compound	case	functional	remark	result
Pt_2 on Si(111):CH3, one CH3 per outermost Si atom	lowest form found, unreacted with the surface	r2SCAN+rVV10	this method missed its lab check; rests on an intact structure that is metastable against reacting with the surface	energy per atom relative to the bulk metal 3.73 eV; binding energy per atom against free atoms (positive if bound) 2.38 eV
Co_3/SiO2(101) (α-cristobalite, 4.9 Si-CH3 nm⁻²)	lowest form found, unreacted with the surface	r2SCAN+rVV10	this method missed its lab check; rests on an intact structure that is metastable against reacting with the surface; the reference is hcp Co, though this method puts fcc lower	energy per atom relative to the bulk metal 3.10 eV